Simulation summary

| Formula | Space group | Case | Theory | Remark | Result |
|---|---|---|---|---|---|
| amorphous InGaZnO_x (In/Ga/Zn molar ratio 2/3/1) | - | Zn atom (bonded to 3 O and 1 H; to 4 O without the defect; 1.70 Å from the defect) at an O vacancy holding two H (charge 0; as two H on metals; the missing O was bonded to 1 In and 2 Ga; nearest metals Ga at 1.8 Å, In at 2.1 Å, Ga at 2.5 Å, Zn at 3.3 Å and Ga at 3.4 Å) | HSE06 on r2SCAN geometries | such values missed their lab check; a learned potential made the glass | ⁶⁷Zn quadrupolar coupling constant C_Q 19.7 MHz |
| alpha-quartz SiO2 | P3221 | B on Si's site next to C on O's site, charge 0, spin 1/2, about C1 symmetry, nucleus: Si with 3 O at 1.62 to 1.63 Å and 1 C at 1.85 Å, 1.85 Å from the atom with the most spin | DD-PBE0 on HSE06 geometries | the isotropic part lacks core polarization | ²⁹Si Fermi contact term 62.5 MHz; axial component b of the ²⁹Si hyperfine tensor (A∥ = a + 2b) -3.30 MHz |
| InP (indium phosphide) | - | Be at the In position (Be_In), q = -1, defect density 1×10²⁰ cm⁻³, without phonon-carrier scattering | HSE06 (partly with r2SCAN force constants) + T-matrix and Boltzmann transport | the same calculation in r2SCAN missed its lab check on dopants that give free carriers; the defect's scattering is probably a little low | average phonon-defect scattering rate at 0.5 THz 0.045 ns⁻¹; average phonon-defect scattering rate at 1 THz 0.88 ns⁻¹; average phonon-defect scattering rate at 1.5 THz 6.0 ns⁻¹; average phonon-defect scattering rate at 2 THz 27 ns⁻¹; average phonon-defect scattering rate at 3 THz 64 ns⁻¹ |
| NiPdTe | Pnma, No. 62 | relaxed using the r2SCAN functional, b the shortest axis and a the longest | r2SCAN + spin-orbit coupling + Boltzmann transport with a constant relaxation time | the same calculation in r2SCAN missed its lab check on Hall coefficients for a constant mean free path | weak-field ordinary Hall coefficient at 295 K with the magnetic field along the a axis 0.338 ×10⁻¹⁰ m³/C; ordinary low-field Hall coefficient RH for B ∥ b at 295 K (negative for electrons) -3.82 ×10⁻¹⁰ m³/C; RH (ordinary, B → 0, B ∥ c, T = 295 K, negative if electron-like) 4.95 ×10⁻¹⁰ m³/C; ordinary Hall effect (OHE) coefficient averaged over orientations at 295 K (weak field, negative for electrons) 0.491 ×10⁻¹⁰ m³/C |